Computed values

Compound & Case & Functional & Remark & Defect-induced change in total Bader electron population of the bottom electrode's host atoms & Bader electron transfer from the defect to the top electrode atoms \\
\hline
a shorted capacitor of polar (Pca21) Hf0.5Zr0.5O2 (001) between O-ended IrO2(100) electrodes & 8 cation planes thick, ordered alloy, rutile IrO2 strained to fit the film, abrupt single-domain model, polarization counted from cubic fluorite, polarized from bottom to top, with one O vacancy in the outermost layer at the bottom interface, one per 79 Å², neutral cell & r2SCAN+rVV10 & not checked against measurements; the film became distorted at an interface & 0.72 & 0.13 \\